Compound, Symmetry, Functional, Calculated band gap [eV]
LuNi₄Au intermetallic, "F4̄3m, #216", hybrid DFT (HSE06), 0.00